optB88-vdW//rev-vdW-DF2 gives CH3NCH2 adsorbed on Si-terminated IrSi(011) (axes b < a < c) (remark: the same calculation in rev-vdW-DF2 missed its lab check on binding energies) a Gibbs adsorption energy within the harmonic approximation at 200 °C and 10 Pa of -0.32 eV, a Gibbs adsorption energy within the harmonic approximation at 300 °C and 10 Pa of -0.05 eV and a Gibbs adsorption energy within the harmonic approximation at 400 °C and 10 Pa of 0.21 eV.
rev-vdW-DF2 gives atomic Br adsorbed on Si-terminated C49-TiSi2(021) (axes a < c < b) (remark: this method missed its lab check on binding energies) a Gibbs adsorption energy within the harmonic approximation at 200 °C and 10 Pa of -2.29 eV, a Gibbs adsorption energy within the harmonic approximation at 300 °C and 10 Pa of -2.08 eV and a Gibbs adsorption energy within the harmonic approximation at 400 °C and 10 Pa of -1.87 eV.
optB88-vdW//rev-vdW-DF2 gives the BH2Cl adsorbate on Cu(111) (remark: the same calculation in rev-vdW-DF2 missed its lab check on binding energies) a Gibbs adsorption energy within the harmonic approximation at 200 °C and 10 Pa of 0.31 eV, a Gibbs adsorption energy within the harmonic approximation at 300 °C and 10 Pa of 0.55 eV and a Gibbs adsorption energy within the harmonic approximation at 400 °C and 10 Pa of 0.80 eV.
r2SCAN+rVV10//rev-vdW-DF2 predicts that SiI3OCH3 on Si-terminated NbSi2(10-12) (remark: the same calculation in rev-vdW-DF2 missed its lab check on binding energies) has a Gibbs adsorption energy within the harmonic approximation at 200 °C and 10 Pa of 0.62 eV, a Gibbs adsorption energy within the harmonic approximation at 300 °C and 10 Pa of 0.90 eV and a Gibbs adsorption energy within the harmonic approximation at 400 °C and 10 Pa of 1.18 eV.
rev-vdW-DF2 gives the BH2Cl adsorbate on Ru(0001) (remark: this method missed its lab check on binding energies) a Gibbs adsorption energy within the harmonic approximation at 200 °C and 10 Pa of -1.38 eV, a Gibbs adsorption energy within the harmonic approximation at 300 °C and 10 Pa of -1.12 eV and a Gibbs adsorption energy within the harmonic approximation at 400 °C and 10 Pa of -0.86 eV.
RPBE//rev-vdW-DF2 gives MoO2Cl2 on Si-terminated Mo3Si(110) (remark: the same calculation in rev-vdW-DF2 missed its lab check on binding energies) a Gibbs adsorption energy within the harmonic approximation at 200 °C and 10 Pa of 0.49 eV, a Gibbs adsorption energy within the harmonic approximation at 300 °C and 10 Pa of 0.78 eV and a Gibbs adsorption energy within the harmonic approximation at 400 °C and 10 Pa of 1.07 eV.
r2SCAN+rVV10//rev-vdW-DF2 predicts that adsorbed Al(iPr-MeAMD)(CH3)2 on CoAl(110) with both Al and Co in the top layer (iPr-amd: N,N'-diisopropylacetamidinate) (remark: the same calculation in rev-vdW-DF2 missed its lab check on binding energies; the slab's lower magnetic state isn't used) has a Gibbs adsorption energy within the harmonic approximation at 200 °C and 10 Pa of 0.10 eV, a Gibbs adsorption energy within the harmonic approximation at 300 °C and 10 Pa of 0.47 eV and a Gibbs adsorption energy within the harmonic approximation at 400 °C and 10 Pa of 0.82 eV.
r2SCAN+rVV10//rev-vdW-DF2 predicts that CH3CHCH2* on the Mo/N-terminated β-Mo2N(001) surface (remark: the same calculation in rev-vdW-DF2 missed its lab check on binding energies) has a Gibbs adsorption energy within the harmonic approximation at 200 °C and 10 Pa of -0.42 eV, a Gibbs adsorption energy within the harmonic approximation at 300 °C and 10 Pa of -0.13 eV and a Gibbs adsorption energy within the harmonic approximation at 400 °C and 10 Pa of 0.15 eV.
rev-vdW-DF2 predicts that CO2 adsorbed on Si-terminated ZrSi2(021) (axes c < a < b) (remark: this method missed its lab check on binding energies) has a Gibbs adsorption energy within the harmonic approximation at 200 °C and 10 Pa of 0.41 eV, a Gibbs adsorption energy within the harmonic approximation at 300 °C and 10 Pa of 0.66 eV and a Gibbs adsorption energy within the harmonic approximation at 400 °C and 10 Pa of 0.91 eV.
rev-vdW-DF2 predicts that SiHCl3 adsorbed on Co/Si-terminated CoSi2(110) (remark: this method missed its lab check on binding energies; some starts fell apart, so it may be short-lived) has a Gibbs adsorption energy within the harmonic approximation at 200 °C and 10 Pa of 0.77 eV, a Gibbs adsorption energy within the harmonic approximation at 300 °C and 10 Pa of 1.01 eV and a Gibbs adsorption energy within the harmonic approximation at 400 °C and 10 Pa of 1.25 eV.
r2SCAN+rVV10//rev-vdW-DF2 gives CH3C(CH3)O on Si/Ti-terminated Ti5Si3(0001) (remark: the same calculation in rev-vdW-DF2 missed its lab check on binding energies; run without spin, with rev-vdW-DF2's change with spin added; the program warned about an electronic state) a Gibbs adsorption energy within the harmonic approximation at 200 °C and 10 Pa of -1.50 eV, a Gibbs adsorption energy within the harmonic approximation at 300 °C and 10 Pa of -1.22 eV and a Gibbs adsorption energy within the harmonic approximation at 400 °C and 10 Pa of -0.94 eV.
RPBE//rev-vdW-DF2 predicts that CH2NH adsorbed on Mo/Si-terminated tetragonal MoSi2(110) (remark: the same calculation in rev-vdW-DF2 missed its lab check on binding energies) has a Gibbs adsorption energy within the harmonic approximation at 200 °C and 10 Pa of 0.12 eV, a Gibbs adsorption energy within the harmonic approximation at 300 °C and 10 Pa of 0.40 eV and a Gibbs adsorption energy within the harmonic approximation at 400 °C and 10 Pa of 0.68 eV.